Computed values

Ag2 Cl6 Cu1 Pd1 in P1, no. 1 / r2SCAN+rVV10 shifted to the HSE06 gap / calculated onset above band gap: 0.01 eV / onset of direct absorption at 10 per μm: 1.89 eV / direct absorption at 589 nm: 6.9 per μm / efficiency of an ideal solar cell 0.5 μm thick by direct absorption: 26.4 %